DFT results

Task: estimate the transition-state theory on rev-vdW-DF2//r2SCAN+rVV10 result for the reaction O-H* + Ru(cymene)(chd) → O-Ru(chd)(cymene·H)* (Ru(cymene)(chd) = (1,3-cyclohexadiene)(p-cymene)ruthenium) at a full inhibitor layer of (dimethylamino)trimethylsilane (bound by SiMe3(NMe2) + H* → SiC3H9* + C2H7N; 2.8 per nm²) on amorphous SiO2 with 4.1 OH/nm² (at a gas pressure of 10 Pa, in a 1.45 nm² simulation cell) (remark: not checked against measurements; from a constrained structure, not a true saddle; includes a rearrangement of the surface; one patch of a glass that a learned potential made; the final products' energy is unknown; the slab has a lower form; with estimated vibrations).
Answer: log10 of the net rate per site in s⁻¹ at 150 °C, ignoring competing reactions -51.6, log10 of the net rate per site in s⁻¹ at 250 °C, ignoring competing reactions -42.3 and log10 of the net rate per site in s⁻¹ at 350 °C, ignoring competing reactions -36.0

Task: estimate the rev-vdW-DF2 result for an adsorbed H monomer on the p(2×2) buckled-dimer phase of clean Si(100) (remark: the same calculation in r2SCAN+rVV10 missed its lab check on barriers; the search for paths was incomplete).
Answer: surface migration energy by the hopping mechanism, easiest direction 1.663 eV and second-lowest directional hopping barrier for surface diffusion 1.786 eV

Task: estimate the r2SCAN+rVV10 result for the removal of one surface atom as H2O(g) on TiO2(101) (anatase, initially bare) after HBr adsorption to a surface coverage of 2.6 per square nanometer (A = 1.16 nm² per surface cell) (remark: not checked against measurements; an upper bound).
Answer: energy of removal at the most favourable site found, using surface ligands where any are needed 1.45 eV

Q: What does harmonic transition-state theory on r2SCAN+rVV10//rev-vdW-DF2 give for the reaction SiH2Cl2* → SiHCl2* + H* on Si-terminated C54-TiSi2(111) (remark: the same calculation in rev-vdW-DF2 missed its lab check on barriers; no saddle, as the path falls straight to the products)?
A: The log10(k_1/s⁻¹), forward step, T = 200 °C is 12.7, the log10(k_1/s⁻¹), forward step, T = 300 °C is 12.7, the log10(k_1/s⁻¹), forward step, T = 400 °C is 12.6, the log10 of the reverse rate constant in s⁻¹ at 300 °C, per site at unit coverages is 8.7 and the log10 of the reactive uptake coefficient per gas-surface collision at T = 300 °C is -0.1.

Q: What does PBE0-D3(BJ)//ωB97X-D3(BJ) give for the gas-phase dissociative electron attachment e⁻ + GaH(NH3) → Ga(NH3) + H⁻ (remark: not checked against measurements)?
A: The thermochemical threshold at 0 K is 2.13 eV.

Task: estimate the one-shot HSE06 on r2SCAN+rVV10 orbitals and geometries result for a freestanding (100)-oriented nonpolar Pbcn Hf0.5Zr0.5O2 thin film with a thickness of 6 cation layers (Miller indices referred to a 4.9 × 5.7 × 5.2 Å cell, alternating Hf and Zr planes, under +3% biaxial strain, clean surfaces) (remark: not checked against measurements; the k-mesh can miss a band edge).
Answer: electron affinity E_vac − E_C (bulk E_C, avg. of both faces) 2.80 eV

Task: estimate the r2SCAN result for a single F-for-O substitution in amorphous-phase InGaZnO4 (charge +1, as a fluoride ion, with F bonded to Zn at 2.03 Å, In at 2.23 Å, In at 2.34 Å, In at 2.62 Å) (remark: a learned potential made the glass).
Answer: highest defect-mode frequency in the harmonic, fixed-host approximation 395 1/cm and Bader charge on that F atom -0.80 e

Task: estimate the PBEsol on HSE06 geometries result for a Fe_Si center in sinoite (disilicon dinitride oxide) (charge +1, spin 3/2, about C1 symmetry, nucleus: Si with 1 O at 1.61 Å and 3 N at 1.71 to 1.76 Å, 3.14 Å from the atom with the most spin) (remark: the ground state is unsure).
Answer: Voronoi atomic spin population ρ 0.013 electrons

Task: estimate the r2SCAN on HSE06 geometries result for the (V_Si + C_Si) complex in beta-silicon nitride (charge 0, spin 1, about C1 symmetry, nucleus: Si with 4 N at 1.70 to 1.84 Å, 3.02 Å from the atom with the most spin) (remark: the ground state is unsure).
Answer: Voronoi atomic spin population ρ -0.002 electrons

Task: estimate the r2SCAN result for an O atom (bonded to 4 Zn; 3.54 Å from the defect) at interstitial H (charge -1; as H on metal; nearest metals Zn at 1.6 Å, Zn at 1.7 Å, Zn at 3.2 Å, Zn at 3.2 Å and Zn at 3.2 Å) in amorphous Ga-Zn oxide (Ga:Zn = 1:5) (remark: such values missed their lab check; a learned potential made the glass; usually not the lowest form at this charge; the sign means little, as η is near 1).
Answer: ¹⁷O quadrupole coupling constant (C_Q) 2.30 MHz and quadrupolar asymmetry parameter η_Q 0.95

Q: What does ωB97M-V//ωB97X-D3(BJ) give for the reaction SnCl3(NSi2H6)⁺(g) → SnCl2(NSi2H6)(g) + Cl⁺(g) (remark: not checked against measurements; the ion is at best metastable)?
A: The dissociation energy D_0 is 7.28 eV.

Task: estimate the PW6B95-D3(BJ)//ωB97X-D3(BJ) result for the gas-phase reaction Si(CH3)2(N(CH3)2)2 + Si(OH)(NH2)3 → Si(CH3)2(N(CH3)2)(OSi(NH2)3) + HN(CH3)2 (second reactant: a molecular model of a silanol on nitride; surface modeled: silicon nitride) (remark: not checked against measurements).
Answer: ΔH_rxn at 298 K -69.6 kJ mol⁻¹

Q: What does PBEsol give for the Rh_2 cluster on H-terminated Si0.5Ge0.5(100)-(2×1) (one H per dimer atom) (putative ground state, reactive adsorption included) (remark: the same calculation in r2SCAN+rVV10 missed its lab check; an atom lies within the surface; it reacts with the surface, and a lower structure may well be missing)?
A: The E_b/n relative to isolated adatoms (positive = attractive) is -0.12 eV, the energy per atom relative to the bulk metal is 0.85 eV and the E_b/n relative to isolated gas-phase atoms (positive = bound) is 5.83 eV.

Task: estimate the r2SCAN+rVV10 result for the band of the antisymmetric C-H stretch of CH2 bonded to C and S (mixed with the antisymmetric C-H stretch of CH3 bonded to C; one mode per cell) at the reacting site after the step OH* + EtSH → SEt* + H2O on hydroxylated m-HfO2(-111) with 2.3 terminal and 2.3 bridging OH groups per nm² (A_cell = 1.3 nm²) (remark: such values missed their lab check in r2SCAN+rVV10; the product may have lower forms).
Answer: harmonic normal-mode frequency 3108 1/cm, anharmonic wavenumber estimated from a Morse potential 2979 1/cm and harmonic vibrational frequency upon H-to-D isotopic substitution 2303 1/cm

Task: estimate the rev-vdW-DF2 result for N(CH3)2 on Ti5Si3(0001) with mixed Si/Ti termination (lateral cell area: 1.44 nm²) (remark: not checked against measurements; the surface itself rearranges).
Answer: Ē_f per adsorbate (θ = 4.9 nm⁻², zero of energy: CH4(g), NH3(g), H2(g)) 0.92 eV

Q: What does binary-encounter-Bethe (BEB) theory on Hartree-Fock orbitals with an ωB97M-V threshold give for gaseous AlMe2(NiPr2) (name: (diisopropylamido)dimethylaluminium) (remark: not checked against measurements)?
A: The Maxwellian electron-impact ionization rate coefficient at T_e = 2 eV is 7e-16 m³/s, the Maxwellian electron-impact ionization rate coefficient at T_e = 3 eV is 5.1e-15 m³/s, the Maxwellian electron-impact ionization rate coefficient at T_e = 5 eV is 3.3e-14 m³/s and the Maxwellian electron-impact ionization rate coefficient at T_e = 10 eV is 1.8e-13 m³/s.